First-principles data

When C at the Σ9 (114)[1-10] symmetric tilt grain boundary in fcc Rh (one solute atom per 1.23 nm²) is calculated with RPBE (remark: the same calculation in r2SCAN missed its lab check), the solute binding energy at the most stable site relative to an interstitial site in bulk Rh, negative if bound is -0.45 eV.